formula	space group	functional	result
InGa$_2$P$_3$	Imm2	DFT (LDA)	ρ$_{calc}$ 4.526 g/cm^3; mean distance to the closest neighbouring atom 2.363 Å; lattice parameter a 3.909 Å; lattice constant b 11.74 Å; c 5.551 Å; average distance from the P site to its 4 nearest neighbors 2.401 Å
SnS$_2$	Fd-3m	DFT-PBEsol	volume per atom 23.1 A^3/atom